Simulation summary

- Nb8Ta7CrS8 (space group P4mm): r2SCAN+rVV10 bulk modulus 108 GPa
- TiMnRuAl (space group F-43m): r2SCAN+rVV10 bulk modulus 153 GPa
- Mn3F8 (space group P2_1/c): r2SCAN+U bulk modulus 41 GPa
- TiSc2O5 (space group Cm): DFT (r2SCAN) bulk modulus 143 GPa
- Mo2ZnMgN4 (space group R3m): DFT (r2SCAN) bulk modulus 257 GPa
- AlGaInMnO6 (space group P31m): DFT (r2SCAN) bulk modulus 197 GPa
- Mg4Si2O7F2 (space group Imm2): r2SCAN+rVV10 bulk modulus 59 GPa
- AlSi2C2N (space group P6_3mc): DFT (r2SCAN) bulk modulus 220 GPa
- Ga3AgAs2Se2 (space group P-4m2): DFT (r2SCAN) bulk modulus 64 GPa
- SrAs2O6 (space group P-31m): r2SCAN+rVV10 bulk modulus 130 GPa
- FeCaO3 (space group P6_3/mmc): r2SCAN+U bulk modulus 135 GPa
- Mn3Ni2Cd3O8 (space group C222): r2SCAN+U bulk modulus 165 GPa